First-principles data

crystal	space group	method	remark	net moment [μB per atom]
BaPd	Pm-3m, #221	r2SCAN meta-GGA	-	0.00
BaTa4O11	P6322, #182	r2SCAN meta-GGA	-	0.00
Heusler Ni2TiIn	-	r2SCAN meta-GGA	-	0.00
NbSn2	I4/mcm, #140	r2SCAN meta-GGA	-	0.00
Na2RhN	Immm, #71	r2SCAN meta-GGA	-	0.00
MgHf2N2Se2	R-3m, #166	r2SCAN+rVV10	-	0.00
CsTb3Ni8As8	P4/mmm, #123	r2SCAN meta-GGA	4f moments left out	0.00
Bi7Ni4AsO24	Cmme, #67	r2SCAN+U	the magnetic order is undecided	0.00
LaScSe3	Pnma, #62	HSE06 hybrid DFT	-	0.00
LiReN2	P63/mmc	HSE06 hybrid DFT	-	0.00
Li3Ga3As4O12	P21212	r2SCAN meta-GGA	-	0.00
Mo6Cu3Zn2Al13	Pmmm, #47	r2SCAN meta-GGA	-	0.00